mBEEF run on Ag4Ca2Ba2TeS3F4 (I4mm, tetragonal) (remark: doubtful: it includes the strain energy of another functional's geometry) finished: BaCaAg2Te2F2–BaCaAg2S2F2 mixing energy (P4mm endmembers as reference) = 23.49 meV/atom